First-principles data

Crystal, Symmetry, Case, Functional, Remark, Result
substitutional Ge–V_Ru pair diffusion along the Σ3 (112)[1-10] symmetric tilt grain boundary in CsCl-type RuAl, -, -, r2SCAN meta-GGA, "not checked against measurements; the defect's lowest form includes an antisite, and might come apart", defect segregation energy with respect to bulk RuAl (negative = bound) -1.02 eV
a-GaZnO (Ga:Zn = 1:5), -, "Zn atom (with a share of the trapped electrons; neighbours O at 1.94, 2.10 and 2.13 Å; nearest metal Zn at 2.38 Å; 1.65 Å from the defect) at an O vacancy (charge 0; the missing O was bonded to 4 Zn; nearest metals Zn at 1.6 Å, Zn at 1.7 Å, Zn at 1.9 Å, Zn at 2.4 Å and Zn at 3.1 Å)", r2SCAN meta-GGA, not checked against measurements; a learned potential made the glass; with the core hole its sign may differ, "ΔEB(Zn 1s, initial state) with respect to the pristine-film Zn average 0.52 eV; change in the atom's initial-state Zn 1s binding energy on introducing the defect 0.52 eV"
"germanium dangling bond with two Si back-bonds and one Ge back-bond near the SiO2/Si0.25Ge0.75(001) interface, Si0.25Ge0.75 relaxed", -, "1.4 Å into the Si0.25Ge0.75 from interface 1, total charge 0, reaction: Ge• + HCl → Ge-Cl + H", LC-ωPBE, one path at one site in one model; not checked against measurements, energy of the separated products relative to the separated reactants 1.51 eV
"aqueous conversion of [Ta(C6H5O3)(OH)4] (distorted octahedral, singlet, ligand bound by 1 carbonyl O and 1 phenolic O) to [TaO(C6H5O3)(OH)2] (square pyramidal, singlet, ligand bound by 1 carbonyl O and 1 phenolic O)", -, "balanced by liquid water; ligand, in any protonation state: maltolate", LC-ωPBE-D3(BJ)/SMD//B3LYP-D4 with no outer waters, not checked against measurements, change in standard Gibbs free energy at 25 °C 16.7 kJ/mol
wurtzite GaN, P63mc, "Al on Ga's site next to F on N's site, charge 0, atom: N with 1 Al at 1.85 Å and 3 Ga at 1.95 to 1.97 Å, 1.9 Å from the defect", r²SCAN ΔSCF, such values missed their lab check, N 1s core-level binding energy shift from the defect-free crystal 0.07 eV; N 1s initial-state CLS vs. defect-free bulk -0.06 eV; final-state relaxation contribution to the N 1s BE shift from the perfect-lattice value 0.13 eV
2H-MoS2, P63/mmc, "Ta on Mo's site next to interstitial H, 2H polytype, at the measured lattice, charge 0, C2v symmetry, local vibrational mode: the highest of 4", DFT (PBEsol), -, harmonic wavenumber ν̃ 1548 cm^-1
diamond (C), -, "(As_C–Be_C) defect complex, in its lowest form at each charge", DD-r²SCAN, -, "(0/−1) thermodynamic transition level above the valence band edge 2.25 eV; shift per unit pressure of the (0/-1) defect level measured from the valence band edge, ET − EV 7 meV/GPa; pressure coefficient of the (0/-1) transition level relative to the conduction band, as depth below the CBM -1 meV/GPa"
hydroxylated α-Al2O3(0001) (15.3 bridging OH nm⁻²), -, "reaction O-H* + SiH2(NMe2)2 → O-SiH2(NMe2)* + HNMe2 (first ligand exchange), 1.37 nm² cell", r²SCAN+rVV10, this method missed its lab check on barriers, "energy barrier relative to the adsorbed reactants 0.61 eV; ETS relative to the separated reactants -0.07 eV; Ea,rev (from adsorbed products) 1.23 eV; overall energy barrier including desorption (largest rise from any state to a subsequent one) 0.67 eV"
alpha-cristobalite SiO2 (101) surface carrying 4.9 × 10¹⁴ single silanols/cm², -, "band of the antisymmetric C-H stretch of CH3 bonded to two Al (the lower in wavenumber of 2 such; one mode per cell) at the reacting site after the step O-SiMe3* + Al2Me6 → O-Al2Me5* + SiMe4 (earlier: SiMe3(NMe2) binds at O-H and loses NMe2 as HNMe2), 1.6 nm² cell", r²SCAN+rVV10, not checked against measurements; the product may have lower forms, out-of-plane IR intensity per cell 0.7 km/mol
ZnO, -, "(Sn_Zn–H_i) defect complex, net spin 0 μB at charge +3 and 1 μB at charge +2, in a metastable form at charge +3", HSE06 hybrid DFT, one charge is never the lowest (negative U); the pair isn't bound at some charges, (+3/+2) thermodynamic transition level above the valence band edge 1.66 eV; (+3/+2) thermodynamic transition level below the conduction band edge 0.88 eV
the reaction MoOCl3* → MoCl3* + O* on Mo(110) precovered with 3.6 C2H5 per nm², -, 1.12 nm² cell, r²SCAN+rVV10//rev-vdW-DF2, "the same calculation in rev-vdW-DF2 missed its lab check on clean surfaces' barriers; the layer rearranges into a higher form than its reference, and a lower one may exist; only an estimate, as no saddle converged", "apparent activation barrier, referenced to the gas-phase reactant -4.40 eV; change in apparent activation energy relative to the clean surface, both measured from the gas phase 0.80 eV"
a-GaZnO (Ga:Zn = 1:1), -, "O atom (bonded to 2 Ga and 2 Zn; 3.83 Å from the defect) at an O vacancy with one H 2.4 Å away (charge -1; as H on metal; the missing O was bonded to 1 Ga and 2 Zn; the metals nearest to the vacant site are Ga at 1.4 Å, Zn at 1.6 Å, Zn at 1.7 Å, Ga at 3.3 Å and Ga at 3.4 Å)", r2SCAN meta-GGA, "not checked against measurements; a learned potential made the glass; metals trap two of the electrons; without the cell's charged background, about 0.2 eV higher per unit of positive charge; with the core hole its sign may differ", "ΔEB(O 1s, initial state) with respect to the pristine-film O average 0.11 eV; change in the atom's initial-state O 1s binding energy on introducing the defect -0.30 eV"
"amorphous mixed oxide of indium, gallium and zinc in the atomic proportions 1:4:1", -, "O atom (bonded to 3 Ga; 3.65 Å from the defect) at an O vacancy (charge +2; the missing O was bonded to 2 Ga and 1 Zn; nearest metals Ga at 1.6 Å, Ga at 2.4 Å, Zn at 2.7 Å, Ga at 3.0 Å and Ga at 3.5 Å)", r2SCAN meta-GGA, "not checked against measurements; a learned potential made the glass; includes a lasting rearrangement of the glass; without the cell's charged background, about 0.2 eV higher per unit of positive charge; with the core hole its sign may differ", "ΔEB(O 1s, initial state) with respect to the pristine-film O average 0.70 eV; change in the atom's initial-state O 1s binding energy on introducing the defect -0.01 eV"
Al3Ni2, P-3m1, "P_i, P takes a site of Al and pushes that atom out, under 1 bar of P2, if no compound forms", r²SCAN+rVV10 on rescaled r²SCAN geometries, "not checked against measurements; beyond the dilute limit, so only a formal value", base-10 logarithm of the solid solubility of phosphorus at 100 °C in atoms per matrix atom -0.7
α-AlF3(01-12) with one added AlF3 unit, -, "ligand transfer F* + Si(CH3)3(NMe2) → NMe2* + SiF(CH3)3, which hands NMe2 to the added Al atom (originally bonded to 5 F), 1.92 nm² cell", ωB97M-V//r²SCAN+rVV10, not checked against measurements, "adsorption energy E_ads prior to reaction, with negative values for exothermic adsorption -1.50 eV; reaction energy to the adsorbed products, referenced to the separated reactants, excluding desorption -0.80 eV; ΔE_rxn (separated reactants → separated products, lowest-energy surface configuration found) -0.78 eV"
m-HfO2(010) with TiN(001) top and bottom electrodes and 3.7 additional O atoms per nm², -, "Ti vacancy (in the electrode's outer plane; nearest its centre are Ti at 1.8 Å, O at 2.0 Å and N at 2.1 Å) in a stack", PBEsol on r²SCAN geometries, atoms' shifts narrowly missed their lab check; one small model of the interface; includes a wider rearrangement of the stack; atoms move off their sites, "defect-induced Hf 4f core-level binding-energy shift without final-state effects, for an individual atom 3.1 Å from the defect centre 0.02 eV; defect-induced N 1s core-level binding-energy shift without final-state effects, for an individual atom 3.5 Å from the defect centre -0.03 eV; defect-induced O 1s core-level binding-energy shift without final-state effects, for an individual atom 3.6 Å from the defect centre 0.06 eV"
reaction H2* → 2 H* on Si-terminated PtSi(011) (axes b < a < c) precovered with 5.1 CH3 per nm², -, 1.58 nm² cell, RPBE//rev-vdW-DF2, not checked against measurements, "reaction energy E_rxn, non-interacting separate adsorbates 0.45 eV"
gaseous SnCl3(OH), -, name: trichloro(hydroxo)tin, binary-encounter-Bethe (BEB) theory on G0W0 levels//ωB97X-D3(BJ), not checked against measurements, 15 eV total electron ionisation (EI) cross-section 1.55 Å²; 20 eV total electron ionisation (EI) cross-section 5.14 Å²; 30 eV total electron ionisation (EI) cross-section 10.0 Å²; 50 eV total electron ionisation (EI) cross-section 14.1 Å²; 70 eV total electron ionisation (EI) cross-section 14.8 Å²; 100 eV total electron ionisation (EI) cross-section 14.4 Å²
"amorphous mixed oxide of indium, gallium and zinc in the atomic proportions 3:1:2", -, "O atom (bonded to 3 In and 1 Zn; to 2 In, 1 Ga and 1 Zn without the defect; 3.72 Å from the defect) at interstitial H (charge +1; as a hydroxyl; nearest metals Zn at 2.4 Å, Zn at 2.5 Å, Zn at 2.7 Å, Zn at 2.8 Å and Ga at 3.1 Å)", HSE06 on r²SCAN geometries, such values missed their lab check; a learned potential made the glass, ¹⁷O QCC (C_Q) 3.47 MHz
dissociation of adsorbed SiCl4 into adsorbed SiCl3 and Cl on Rh(100), -, -, harmonic transition-state theory on rev-vdW-DF2, this method missed its lab check on barriers; the saddle is mainly another motion than the bond's breaking; further bonds break past the saddle, "log10 kf(200 °C) in s⁻¹ 11.5; log10 kf(300 °C) in s⁻¹ 11.6; log10 kf(400 °C) in s⁻¹ 11.7; log10 of the reverse rate constant in s⁻¹ at 300 °C, per site at unit coverages -7.6; log10 of the reaction probability per gas-surface collision at 300 °C 0.0"
clean anatase TiO2(101), -, "surface Ti atom (bonded to 5 O, and to O of the adsorbate; 0.7 Å below the adsorbate-free surface's top heavy atom) beside intact adsorbed H2O, coverage 0.86 per nm²", r²SCAN on r²SCAN+rVV10 geometries, -, "Bader effective charge of titanium in the ground state 2.30 e; Bader atomic charge q(Ti) in the core-hole final state, hole charge counted 2.10 e"
"the aqueous cleavage of the Sn-O bond of Sn(OH)3-OZn(OH)(H2O)2 (a cluster model of an oxide of In, Ga, Zn or Sn, such as IGZO or ITO) by H2O2 (keeping its O-O bond)", -, "3 further explicit waters, etchant at 1 mol/L, a path on which the metal first binds the new group", ωB97M-V/C-PCM//B3LYP-D4, "this method missed its lab check; includes the metal's uptake of water; the metal may hold too few waters; forms with a further bridge, which can be much lower, were left out", G(product complex) − G(separated reactants) at 25 °C -76.4 kJ/mol
InGaZnO4, P2/m, "W on In's site next to a vacancy of Zn, Ga and Zn ordered in rows, charge 0, spin 1/2, on the In site with 6 O at a mean 2.19 Å, about C1 symmetry, nucleus: Zn with 5 O at 1.96 to 2.18 Å, 3.19 Å from the atom with the most spin", DD-PBE0 on HSE06 geometries, sensitive to the k-mesh, eQV_zz/h (⁶⁷Zn) 15.5 MHz; site spin magnetisation (Voronoi-cell integration) 0.007 electrons
amorphous TiSi2O6 with one added Co atom, -, "charge +2, mean over cells", r²SCAN+rVV10 on r²SCAN geometries, not checked against measurements; a learned potential made the glass, activation barrier for moving 10 Å from the ground-state site 1.48 eV